Task: estimate the rSCAN result for InBrI2 in Cm (remark: doubtful: it includes the strain energy of another functional's geometry).
Answer: ΔHf -0.87 eV atom⁻¹

Q: What does vdW-DF2 give for HgZn3STe3 in Amm2?
A: The ΔHf is -0.43 eV atom⁻¹.